Calculations on Ag2 Cu1 I4 Na1 in No. 111 with DFT-PBE (remark: doubtful: the cell and its end members may not have kept one structure) yield a Na3CuI4–Ag3CuI4 mixing energy (P-43m endmembers as reference) of 3.465 meV per atom.